Computed values

pair of neutral Be and K atoms in vacuum, lowest electronic state found, relative to the separate atoms; scalar-relativistic LDA (remark: not checked against measurements); interatomic potential energy U(r) at r = 0.3 Å 830.7 eV; interatomic potential energy U(r) at r = 0.35 Å 580.3 eV; interatomic potential energy U(r) at r = 0.4 Å 417.2 eV; interatomic potential energy U(r) at r = 0.45 Å 309.2 eV; interatomic potential energy U(r) at r = 0.5 Å 236.1 eV; interatomic potential energy U(r) at r = 0.6 Å 149.2 eV
pair of neutral Zr and Pd atoms in vacuum, lowest electronic state found, relative to the separate atoms; scalar-relativistic ωB97M-V (remark: not checked against measurements); interatomic potential energy U(r) at r = 0.3 Å 10879.5 eV; interatomic potential energy U(r) at r = 0.35 Å 7438.9 eV; interatomic potential energy U(r) at r = 0.4 Å 5222.3 eV; interatomic potential energy U(r) at r = 0.45 Å 3672.8 eV; interatomic potential energy U(r) at r = 0.5 Å 2665.8 eV; interatomic potential energy U(r) at r = 0.6 Å 1516.3 eV